| formula | symmetry | theory | remark | result |
|---|---|---|---|---|
| Hf2Zr2GeSi | C2 | WC | - | N(E) within ~0.4 eV of E_F 0.548 states/eV per atom |
| Zr4RuAlC2 | P-6m2 | HSE06 | - | average volume per atom 16.3 Å³ per atom |
| Pb2In2O5 | P4/mmm | DD-PBE0+SOC | - | computed band gap 1.61 eV |
| ordered Hf0.75Zr1.25Al | Cm | AM05 | doubtful: it includes the strain energy of another functional's geometry | formation energy referenced to the P-62m phases of Zr2Al and Hf2Al 4.074 meV atom⁻¹ |
| WNi2 | Cmcm | HISS | - | N(E) within ~0.2 eV of E_F 0.249 states/eV per atom |
| BaSrBiBr | R-3m | r2SCAN | - | average volume per atom 42.5 Å³ per atom |
| ScZrMn4 | F-43m | HSE06 | doubtful | E_f 0.06 eV per atom |
| BeZn5SSe5 | Pm | PBEsol | - | lowest optical-branch frequency at the BZ center (negative for an imaginary mode) 49.42 cm^-1; average high-frequency dielectric constant 6.960; long-wavelength refractive index n_∞ averaged over polarisation directions 2.638 |